r²SCAN run on eta-AuSn4 in Ccce, neutral Sn vacancy, Sn-rich finished: formation energy of the unrelaxed defect = 0.63 eV
r2SCAN+rVV10 with HSE06 band edges run on cesium potassium antimonide (CsK2Sb) in Fm-3m, Sn on the Sb site finished: (+1/0) charge transition level above the VBM = 0.42 eV, (+1/0) charge transition level below the CBM = 1.35 eV, (0/-1) charge transition level above the VBM = 1.14 eV, (0/-1) charge transition level below the CBM = 0.63 eV
r²SCAN run on nickel bismuthide (NiBi) in Cmcm, (110) surface, Bi termination above Ni finished: specific surface energy = 0.58 J m-2
r2SCAN+rVV10 run on Mo(Se0.9395Te0.0605)2 in R3m, randomly mixed alloy finished: ΔE_mix = 3.9 meV/atom, solid-solution interaction parameter W = 0.102 eV per shared site, density = 6.84 g/cc, deviation from Vegard's law, (V − V_Vegard)/V_Vegard = 0.4 %